First-principles data

Compound & System & Theory & O-H-Ag angle [degrees] \\
\hline
wurtzite ZnO & (H$_{i}$–Ag$_{Zn}$) defect complex, charge 0, Cs symmetry, atom: the defect's H, with 1 O and 1 Ag as neighbours & r2SCAN & 172 \\